Calculations on Ba2NiRhIn6 (R-3m, rhombohedral) with r²SCAN yield a mean Ba Bader volume of 29.6 Å3, a mean Ni Bader volume of 17.4 Å3, a mean Rh Bader volume of 23.1 Å3 and a mean In Bader volume of 28.0 Å3. Calculations on Li3Sr2YbBiSb2 (Amm2, orthorhombic) with r2SCAN+rVV10 yield a mean Li Bader volume of 4.3 Å3, a mean Sr Bader volume of 21.0 Å3, a mean Yb Bader volume of 20.1 Å3, a mean Bi Bader volume of 62.7 Å3 and a mean Sb Bader volume of 52.9 Å3. With r²SCAN, we obtain for CoPd2Pt8 (C2/m, monoclinic) a mean Co Bader volume of 9.6 Å3, a mean Pd Bader volume of 13.9 Å3 and a mean Pt Bader volume of 15.9 Å3. Calculations on Ca5Pd4Au (P4/mmm, tetragonal) with r²SCAN yield a mean Ca Bader volume of 13.5 Å3, a mean Pd Bader volume of 29.7 Å3 and a mean Au Bader volume of 32.2 Å3. Calculations on C10H8Cl2N2O3S2Sb2 (P-1, triclinic) with r2SCAN+rVV10 yield a mean Cl Bader volume of 35.0 Å3. Calculations on ScRhPtIn (I-4m2, tetragonal) with r²SCAN yield a mean Sc Bader volume of 9.8 Å3, a mean Rh Bader volume of 19.4 Å3, a mean Pt Bader volume of 22.3 Å3 and a mean In Bader volume of 15.7 Å3. Calculations on CdAlAsSe (R3m, rhombohedral) with r2SCAN+rVV10 yield a mean Cd Bader volume of 21.8 Å3, a mean Al Bader volume of 7.5 Å3, a mean As Bader volume of 38.3 Å3 and a mean Se Bader volume of 32.8 Å3. Calculations on Na4TiO4 (sodium orthotitanate) (P-1, triclinic) with r²SCAN yield a mean Na Bader volume of 9.0 Å3, a mean Ti Bader volume of 8.5 Å3 and a mean O Bader volume of 20.1 Å3. Calculations on Li3Bi2ScS6 (C2/m, monoclinic) with r²SCAN yield a mean Li Bader volume of 4.0 Å3, a mean Bi Bader volume of 20.8 Å3, a mean Sc Bader volume of 10.3 Å3 and a mean S Bader volume of 30.2 Å3. Calculations on Hf2Zr3Ni2 (C2/m, monoclinic) with r²SCAN yield a mean Hf Bader volume of 19.7 Å3, a mean Zr Bader volume of 18.2 Å3 and a mean Ni Bader volume of 20.6 Å3. With r2SCAN+rVV10, we obtain for PdAu2F8 (C2/m) a mean Pd Bader volume of 11.4 Å3, a mean Au Bader volume of 17.4 Å3 and a mean F Bader volume of 13.7 Å3. Calculations on FeRhSi (P4/nmm, tetragonal) with r²SCAN yield a mean Fe Bader volume of 10.5 Å3, a mean Rh Bader volume of 16.3 Å3 and a mean Si Bader volume of 11.2 Å3. Calculations on Ag4AuZn3 (Pmm2, orthorhombic) with r²SCAN yield a mean Ag Bader volume of 17.3 Å3, a mean Au Bader volume of 19.7 Å3 and a mean Zn Bader volume of 13.5 Å3. With r²SCAN, we obtain for Mo2CoNi6 (C2/m, monoclinic) a mean Mo Bader volume of 13.0 Å3, a mean Co Bader volume of 10.9 Å3 and a mean Ni Bader volume of 11.2 Å3. Calculations on Pd6PtGa2 (Fmmm) with r²SCAN yield a mean Pd Bader volume of 15.7 Å3, a mean Pt Bader volume of 16.9 Å3 and a mean Ga Bader volume of 11.1 Å3. Calculations on HfCoSi (Pnma, orthorhombic) with r²SCAN yield a mean Hf Bader volume of 13.2 Å3, a mean Co Bader volume of 13.7 Å3 and a mean Si Bader volume of 16.2 Å3. With r²SCAN, we obtain for K4O(NO2)2 (Ccce, orthorhombic) a mean K Bader volume of 21.0 Å3, a mean N Bader volume of 12.6 Å3 and a mean O Bader volume of 18.5 Å3. With r²SCAN, we obtain for Sr2Pd3PtAs4 (P-4m2, tetragonal) a mean Sr Bader volume of 18.1 Å3, a mean Pd Bader volume of 19.8 Å3, a mean Pt Bader volume of 22.9 Å3 and a mean As Bader volume of 20.4 Å3. With r²SCAN, we obtain for Ag2Ga2SeS3 (C2, monoclinic) a mean Ag Bader volume of 22.1 Å3, a mean Ga Bader volume of 13.0 Å3, a mean Se Bader volume of 29.9 Å3 and a mean S Bader volume of 26.1 Å3. Calculations on LiTmNiSn (F-43m) with r²SCAN yield a mean Li Bader volume of 3.3 Å3, a mean Tm Bader volume of 16.2 Å3, a mean Ni Bader volume of 18.9 Å3 and a mean Sn Bader volume of 28.5 Å3. Calculations on Cs2RbGe2Cl7 (C2/m, monoclinic) with r2SCAN+rVV10 yield a mean Cs Bader volume of 39.1 Å3, a mean Rb Bader volume of 30.0 Å3, a mean Ge Bader volume of 16.2 Å3 and a mean Cl Bader volume of 32.9 Å3. Calculations on hcp rhodium with r²SCAN yield a mean Rh Bader volume of 13.8 Å3. With r2SCAN+rVV10, we obtain for Sr2Bi (I4/mmm, tetragonal) a mean Sr Bader volume of 24.4 Å3 and a mean Bi Bader volume of 62.6 Å3. Calculations on Ag2PdF6 (P-31m, trigonal) with r²SCAN yield a mean Ag Bader volume of 17.4 Å3, a mean Pd Bader volume of 11.0 Å3 and a mean F Bader volume of 13.6 Å3. With r²SCAN, we obtain for YSc2Cu4Ge2Si2 (Immm, orthorhombic) a mean Y Bader volume of 15.0 Å3, a mean Sc Bader volume of 11.0 Å3, a mean Cu Bader volume of 14.2 Å3, a mean Ge Bader volume of 22.6 Å3 and a mean Si Bader volume of 17.6 Å3. With r²SCAN, we obtain for HfTiFe2 (Fm-3m, cubic) a mean Hf Bader volume of 13.1 Å3, a mean Ti Bader volume of 9.8 Å3 and a mean Fe Bader volume of 16.5 Å3. With r²SCAN, we obtain for ThAu2Si2 (I4/mmm, tetragonal) a mean Th Bader volume of 22.1 Å3, a mean Au Bader volume of 21.4 Å3 and a mean Si Bader volume of 15.5 Å3. With r²SCAN, we obtain for SrIrGe (P213, cubic) a mean Sr Bader volume of 19.9 Å3, a mean Ir Bader volume of 30.4 Å3 and a mean Ge Bader volume of 21.6 Å3. Calculations on Li3Al2 (R-3m, rhombohedral) with r²SCAN yield a mean Li Bader volume of 3.8 Å3 and a mean Al Bader volume of 34.7 Å3. With r2SCAN+rVV10, we obtain for Rb4NaPa3Se8 (R-3m) a mean Rb Bader volume of 28.6 Å3, a mean Na Bader volume of 9.6 Å3, a mean Pa Bader volume of 22.4 Å3 and a mean Se Bader volume of 39.0 Å3. With r²SCAN, we obtain for CsCaInO3 (Cmcm, orthorhombic) a mean Cs Bader volume of 31.4 Å3, a mean Ca Bader volume of 12.3 Å3, a mean In Bader volume of 13.3 Å3 and a mean O Bader volume of 16.2 Å3. With r2SCAN+rVV10, we obtain for C18H8F2S2 (P21/c, monoclinic) a mean C Bader volume of 10.1 Å3, a mean H Bader volume of 6.6 Å3, a mean S Bader volume of 25.5 Å3 and a mean F Bader volume of 15.6 Å3.